Co3Mn5O9 (space group P21) by r²SCAN+U => rigidity modulus 35 GPa, Young's modulus E 96 GPa
Cd3Si6As8 (space group P4332) by r²SCAN+rVV10 => bulk modulus B0 56 GPa
Sr₂Br₃F₁₃ (space group P1̄, #2) by PBE0 => calculated minimum direct energy gap 6.02 eV, calculated energy gap including spin-orbit interaction 5.99 eV, calculated density 3.09 g/cm3, formation energy ΔEcp relative to the most competing phases 9 meV/atom
BeB₂S₄ (space group I4̄, #82) by r²SCAN+rVV10 => V/N 14.0 Å3/atom
BiIn₇Sb₂Te₆ (space group P1, #1) by HSE06 => magnetic moment 0.00 μ_B/atom
LiCoBeSi (space group F4̄3m, #216), (110) face, no spin by r2SCAN => vacuum work function 3.75 eV
CsRbSn₂O₃ (space group R3̄m, #166) by HSE06 => calculated minimum direct energy gap 1.69 eV
Ni₂Sc₈N₈H (space group C2/m, #12) by r2SCAN => Young's modulus E 340 GPa
ThMo₆Se₈ (space group R3̄, #148) by G0W0 with spin-orbit coupling => calculated bandgap energy 0.94 eV
KAg3Sn4Si6As12 (space group R3m) by r²SCAN+rVV10 => bulk modulus B0 48 GPa
cubic bismuth dioxide by r2SCAN => ΔEf -0.91 eV per atom
Ba₄SrGe₂N₆ (space group Cc, #9) by r2SCAN => magnetic moment 0.00 μ_B/atom